First-principles data

In experiments on Ni (Fm-3m), the density is 8.902 g/cm³ (cubic close-packed, 298 K). Within PBEsol, gamma-Ni (remark: doubtful) is found to have a density ρ of 9.366 g/cc.

In the lab, Ni2SiO4 (spinel, Fd-3m) shows a density of 5.35 g/cm³. cubic Ni2SiO4 in Fd-3m (spins alternating (001) planes) was studied in PBEsol, where its density ρ equals 5.389 g/cc and its average nearest-neighbor distance ⟨dNN⟩ equals 1.774 angstrom.

In the lab, MgF2 (sellaite, P42/mnm) shows a density of 3.148 g/cm³ (artificial material). fluorite-type MgF2 was studied in PBEsol, where its density ρ equals 3.439 g/cc, its average nearest-neighbor distance ⟨dNN⟩ equals 2.138 angstrom, its unit cell dimension a equals 4.937 angstrom and its average Mg-site bond length (8 nearest neighbors) equals 2.138 angstrom.

hexagonal InB5N6 in P-6m2 was studied in PBE+D3(BJ), where its density ρ equals 3.127 g/cc, its average nearest-neighbor distance ⟨dNN⟩ equals 1.630 angstrom, its unit cell dimension a equals 2.823 angstrom, its lattice constant c equals 19.46 angstrom and its average In-site bond length (3 nearest neighbors) equals 1.630 angstrom.

orthorhombic HfZr2SiO8 in Amm2 was studied in PBE, where its density ρ equals 6.407 g/cc, its average nearest-neighbor distance ⟨dNN⟩ equals 1.922 angstrom, its unit cell dimension a equals 3.665 angstrom, its b equals 6.653 angstrom, its lattice constant c equals 10.99 angstrom and its average Si-site bond length (4 nearest neighbors) equals 1.826 angstrom.

hexagonal Zr2NCl in P-6m2 was studied in PBE, where its density ρ equals 6.330 g/cc, its average nearest-neighbor distance ⟨dNN⟩ equals 2.441 angstrom, its unit cell dimension a equals 3.149 angstrom, its lattice constant c equals 7.085 angstrom and its average Zr-site bond length (3 nearest neighbors) equals 2.335 angstrom.

Within PBEsol, tetragonal MoNbN2 in P4/mmm is found to have a density ρ of 8.868 g/cc, an average nearest-neighbor distance ⟨dNN⟩ of 2.165 angstrom, a unit cell dimension a of 3.063 angstrom, a lattice constant c of 4.329 angstrom and an average Mo-site bond length (6 nearest neighbors) of 2.165 angstrom.

trigonal CoCu2Ni in P3m1 was studied in PBEsol, where its density ρ equals 9.355 g/cc, its average nearest-neighbor distance ⟨dNN⟩ equals 2.446 angstrom, its unit cell dimension a equals 2.476 angstrom, its lattice constant c equals 8.182 angstrom and its average Cu-site bond length (12 nearest neighbors) equals 2.501 angstrom.

As measured, La2O3 (Ia-3) has a density of 5.898 g/cm³ (cubic) and a = 11.327 Å (cubic). Within PBE, cubic La2O3 in Ia-3 is found to have a density ρ of 5.841 g/cc, an average nearest-neighbor distance ⟨dNN⟩ of 2.426 angstrom, a unit cell dimension a of 11.40 angstrom and an average La-site bond length (6 nearest neighbors) of 2.452 angstrom.

BaSrHfTiO6 in F-43m (-0.8% biaxial strain in the (001) plane) was studied in PBEsol, where its density ρ equals 6.973 g/cc, its average nearest-neighbor distance ⟨dNN⟩ equals 2.143 angstrom, its smallest first-neighbour distance of strontium equals 2.834 angstrom, its longest Sr–neighbour distance in the first coordination sphere equals 2.852 angstrom and its out-of-plane strain normal to (001) equals 0.460 %.

Within PBEsol, orthorhombic Ca3ZnO4 in Pmm2 is found to have a density ρ of 3.473 g/cc, an average nearest-neighbor distance ⟨dNN⟩ of 2.158 angstrom, a unit cell dimension a of 3.813 angstrom, a b of 4.684 angstrom, a lattice constant c of 6.682 angstrom and an average Ca-site bond length (5 nearest neighbors) of 2.288 angstrom.

In the lab, GeO2 (P41212) shows a = 4.99, c = 7.06 Å (α-cristobalite type). In the lab, GeO2 (rutile, P42/mnm) shows a density of 6.2777 g/cm³ (298 K, X-ray density). alpha-cristobalite GeO2 in P41212 was studied in r2SCAN, where its density ρ equals 3.948 g/cc, its average nearest-neighbor distance ⟨dNN⟩ equals 1.749 angstrom, its unit cell dimension a equals 4.980 angstrom, its lattice constant c equals 7.099 angstrom and its shortest interatomic distance involving Ge equals 1.749 angstrom.